DFT results

Within rev-vdW-DF2, the surface-bound Si atom on the Al-terminated NiAl(100) slab (1.5 Si/nm², most stable site) is found to have a Si vibrational frequency (lowest of three modes, frozen lattice) of 236 cm-1, a ν_mid(Si) (middle of 3 modes, fixed host) of 236 cm-1 and a frequency ν of the stiffest of the three localized Si modes with the host held fixed of 256 cm-1.